## As vacancy near the interface of Al2O3 on an As-terminated In0.5Ga0.5As(001) surface, 9.7 Å deep in In0.5Ga0.5As, measured from interface 1 (upper As-terminated (001) face of In0.5Ga0.5As against Al2O3), 2 Ga + 2 In neighbours
hybrid DFT (HSE06) results
remark: one site in one model; one charge is only metastable; the defect moves or rebonds away from this site; not converged with the cell's size; this method missed its lab check
vertical transition level relative to the valence band maximum of In0.5Ga0.5As, q = -2 → -3: 1.08 eV
structural relaxation energy after vertical charging, q = -2 to q = -3: 0.23 eV
vertical transition level relative to the valence band maximum of In0.5Ga0.5As, q = -3 → -2: 0.68 eV
structural relaxation energy after vertical charging, q = -3 to q = -2: 0.18 eV
mass-weighted distortion ΔQ (-2/-3): 5.8 amu^½ Å